## gaseous AsH2(NiPr2), name: (diisopropylamino)arsine
ωB97M-V without VV10//ωB97X-D3(BJ) results
remark: not checked against measurements
mean static electronic polarisability: 17.1 Å^3